According to AM05, cubic Y4PS3 in Pm-3m, cubic (remark: doubtful: it includes the strain energy of another functional's geometry) has a mixing energy relative to YS and YP in the Fm-3m structure of -43.57 meV per atom.